DFT results

Q: What does r2SCAN+rVV10 give for C8H18Br4Si2 (space group P-1)?
A: The mean Bader charge (Si) is 1.99 e, the mean Bader charge (C) is -0.19 e, the mean Bader charge (H) is 0.02 e and the mean Bader charge (Br) is -0.69 e.

Task: estimate the r²SCAN result for ScZrCu (space group #12).
Answer: mean Bader charge (Sc) 1.22 e, mean Bader charge (Zr) 0.20 e and mean Bader charge (Cu) -1.42 e

Task: estimate the r²SCAN result for SrAgAu2Ga2 (space group #164).
Answer: mean Bader charge (Sr) 1.45 e, mean Bader charge (Ag) 0.04 e, mean Bader charge (Au) -1.05 e and mean Bader charge (Ga) 0.31 e

Q: What does r²SCAN give for La3CuAg2 (space group #123)?
A: The mean Bader charge (La) is 1.28 e, the mean Bader charge (Cu) is -1.29 e and the mean Bader charge (Ag) is -1.27 e.